First-principles data

compound	space group	case	observed	theory	result
CaNiF6	R-3	-	-	r2SCAN+U+rVV10	D_calc 3.59 g/cm³; decomposition energy (negative if stable) -66 meV atom⁻¹
LiNbO3-type MgTiO3	R3c	-	MgTiO3 (hexagonal, R-3): density 3.85 g/cm³ (298 K)	DFT-r2SCAN	D_calc 3.93 g/cm³; decomposition energy (negative if stable) 21 meV atom⁻¹; energy of cohesion 6.20 eV per atom
Ca3Ga3Al	Imm2	-	-	DFT-r2SCAN	D_calc 3.43 g/cm³; decomposition energy (negative if stable) 26 meV atom⁻¹; energy of cohesion 3.12 eV per atom; DOS at EF 0.44 per eV per atom
CdZn2Te3	Cc	-	-	r2SCAN+rVV10	D_calc 5.75 g/cm³; decomposition energy (negative if stable) 5 meV atom⁻¹; energy of cohesion 2.56 eV per atom
Zr5Sn3Se	P63/mcm	-	-	DFT-r2SCAN	D_calc 7.60 g/cm³; decomposition energy (negative if stable) -38 meV atom⁻¹; energy of cohesion 5.41 eV per atom; DOS at EF 0.36 per eV per atom
Th2Ge	I4/mcm	-	-	DFT-r2SCAN	D_calc 10.62 g/cm³; decomposition energy (negative if stable) -12 meV atom⁻¹; energy of cohesion 5.89 eV per atom; DOS at EF 0.60 per eV per atom
Ti3In	I4/mmm	spin polarization neglected	-	DFT-r2SCAN	D_calc 5.96 g/cm³; energy of cohesion 4.29 eV per atom; DOS at EF 0.73 per eV per atom
Sn2Te5	C2/m	-	-	DFT-r2SCAN	D_calc 6.26 g/cm³; decomposition energy (negative if stable) 74 meV atom⁻¹; energy of cohesion 2.63 eV per atom; DOS at EF 0.33 per eV per atom
ordered Mg0.125Zn0.875Se	C2	-	-	DFT-r2SCAN	D_calc 4.99 g/cm³; decomposition energy (negative if stable) 6 meV atom⁻¹; energy of cohesion 2.93 eV per atom
BaMn2Ge2	I4/mmm	-	-	DFT-r2SCAN	D_calc 5.94 g/cm³; decomposition energy (negative if stable) -60 meV atom⁻¹; energy of cohesion 3.74 eV per atom; DOS at EF 0.18 per eV per atom
Y3Sb5O12	I-43m	-	-	DFT-r2SCAN	D_calc 5.65 g/cm³; decomposition energy (negative if stable) -42 meV atom⁻¹; energy of cohesion 5.37 eV per atom
LaCuSi	P63/mmc	-	-	r2SCAN+rVV10	D_calc 6.00 g/cm³; decomposition energy (negative if stable) -39 meV atom⁻¹; energy of cohesion 5.06 eV per atom; DOS at EF 0.28 per eV per atom
Ti8O2N3	R-3m	-	-	DFT-r2SCAN	D_calc 5.10 g/cm³; decomposition energy (negative if stable) 70 meV atom⁻¹; energy of cohesion 6.23 eV per atom; DOS at EF 0.58 per eV per atom
Ba4Ta6O19	I23	-	-	r2SCAN+rVV10	D_calc 7.33 g/cm³; decomposition energy (negative if stable) 49 meV atom⁻¹; energy of cohesion 7.16 eV per atom
YFe2Al10	Cmcm	-	-	DFT (LDA)	D_calc 4.05 g/cm³; decomposition energy (negative if stable) -5 meV atom⁻¹; DOS at EF 0.31 per eV per atom
antimony(III) telluride	R-3m	-	density 6.44 g/cm³ (298 K), cohesive energy 2.53 eV per atom (heats of formation)	r2SCAN+rVV10	D_calc 6.67 g/cm³; energy of cohesion 2.58 eV per atom; DOS at EF 0.164 per eV per atom
Fe4RhSn	P4/mmm	-	-	DFT-r2SCAN	D_calc 9.11 g/cm³; decomposition energy (negative if stable) 216 meV atom⁻¹; energy of cohesion 4.51 eV per atom; DOS at EF 0.55 per eV per atom
Zn2Si2SbAs3	C2	-	-	r2SCAN+rVV10	D_calc 4.89 g/cm³; decomposition energy (negative if stable) 30 meV atom⁻¹; energy of cohesion 3.30 eV per atom
triiron phosphide	Fm-3m	-	Fe3P (Fe3P type, I-4): density 7.11 g/cm³	DFT-r2SCAN	D_calc 7.70 g/cm³; decomposition energy (negative if stable) 160 meV atom⁻¹; energy of cohesion 4.45 eV per atom; DOS at EF 0.59 per eV per atom
LuCu2O4	I41/a	-	-	r2SCAN+U	D_calc 8.23 g/cm³; decomposition energy (negative if stable) -34 meV atom⁻¹
Cu6Zn2Ge	P-1	-	-	DFT-PBEsol	D_calc 8.86 g/cm³; decomposition energy (negative if stable) 21 meV atom⁻¹; DOS at EF 0.27 per eV per atom
NdGaSb2	I-42d	-	NdGaSb2 (tetragonal, I41/amd): density 7.209 g/cm³ (single crystal, calculated from X-ray cell)	DFT-r2SCAN	D_calc 7.08 g/cm³; decomposition energy (negative if stable) 73 meV atom⁻¹; DOS at EF 0.23 per eV per atom
MgCrV(PO4)2(OH)2	P-1	-	-	r2SCAN+U	D_calc 3.33 g/cm³; decomposition energy (negative if stable) -14 meV atom⁻¹
Ca4Y2Al7Cr2SiO24	P1	-	-	r2SCAN+U	D_calc 3.98 g/cm³; decomposition energy (negative if stable) 49 meV atom⁻¹